First-principles data

Compound; System; Theory; Remark; Result
H₂(ads) on clean Co(0001); 1.19 intact molecules per nm²; r2SCAN+rVV10; "partly dissociated, with a bond stretched by over 18%; at best metastable, as a reacted form is lower in r2SCAN+rVV10"; "min. d(H–Co), adsorbate H to surface Co 1.61 Å; maximum change in H–H bond length upon adsorption 0.136 Å"
atomic H adsorbed on Si-terminated CoSi2(111) precovered with 8.1 Cl per nm²; 1.12 nm² cell; rev-vdW-DF2; the surface itself rearranges; minimum bond length from adsorbed-species hydrogen to surface cobalt 1.48 Å